r2SCAN+rVV10 gives CsKSn<sub>2</sub>Sb<sub>2</sub> (P3m1, No. 156) a ⟨q<sub>Bader</sub>⟩(Cs) of 0.69 e, a ⟨q<sub>Bader</sub>⟩(K) of 0.76 e, a ⟨q<sub>Bader</sub>⟩(Sn) of -0.01 e and a ⟨q<sub>Bader</sub>⟩(Sb) of -0.72 e.
DFT-r2SCAN gives TmNiGa<sub>4</sub> (Cmcm, No. 63) a lightness (L*) of 82, a CIELAB a* (+ red, − green) of 0.00, a CIELAB yellow-blue coordinate b* of 0.00 and a colour coordinate C* (CIELAB) of 1.
DFT-r2SCAN predicts that TmPt<sub>2</sub> (Fd-3m, No. 227) has an unscreened plasma energy of the conduction electrons of 3.97 eV, a lowest plasmon energy of 12.35 eV, a solar absorptance of an opaque sample of 42 %, a visible light transmittance of a 10 nm film of 12 % and an avg. Im ε<sub>inter</sub> for λ from 800 to 2500 nm of 36.
DFT-r2SCAN predicts that Nb<sub>2</sub>V<sub>4</sub>Zn<sub>3</sub>N<sub>3</sub> (C2/c, No. 15) has a Drude plasma frequency of 2.53 eV, a Fermi velocity v<sub>F</sub> (rms) of 2.45 ×10⁵ m/s, a ρλ of 20.1 ×10⁻¹⁶ Ω m², a plasma frequency along the direction where it is lowest of 1.86 eV, a highest plasma frequency ω<sub>p</sub> in any direction of 2.85 eV and a best-axis ρλ of 15.5 ×10⁻¹⁶ Ω m².